C13H9IN2O2 [P-1]
functional: r2SCAN+rVV10
electrons per atom (filled shells, N 2p): 2.7
band centre from the valence band top (filled shells, N 2p): -5.34 eV
electrons per atom (filled shells, I 5p): 4.9
band centre from the valence band top (filled shells, I 5p): -1.45 eV

LuCuS2 [Pnma]
functional: r2SCAN meta-GGA
electrons per atom (filled shells, Lu 5d): 1.9
electrons per atom (filled shells, Lu 4f): 14
band centre from the valence band top (filled shells, Lu 4f): -4.68 eV
electrons per atom (filled shells, Cu 3d): 9.7
band centre from the valence band top (filled shells, Cu 3d): -1.87 eV
electrons per atom (filled shells, S 3p): 4.8

K2NaH2IO6·4H2O [P-1]
functional: r2SCAN+rVV10
electrons per atom (filled shells, K 3p): 6.0
band centre from the valence band top (filled shells, K 3p): -11.35 eV
electrons per atom (filled shells, H 1s): 0.4
band centre from the valence band top (filled shells, H 1s): -6.50 eV
electrons per atom (filled shells, I 5p): 1.5
band centre from the valence band top (filled shells, I 5p): -5.79 eV

TlDyCdCl6 [P-31c]
functional: r2SCAN+rVV10
electrons per atom (filled shells, Tl 6s): 2.0
band centre from the valence band top (filled shells, Tl 6s): -2.61 eV
electrons per atom (filled shells, Tl 6p): 0.7
electrons per atom (filled shells, Dy 5d): 1.6
electrons per atom (filled shells, Cd 4d): 10
band centre from the valence band top (filled shells, Cd 4d): -6.97 eV